{"compound": "GeSb2Se4", "space_group": "#119", "system": "pressurized to 4.5 GPa", "method": "DFT (PBEsol)", "calculated band gap [eV]": 0.00}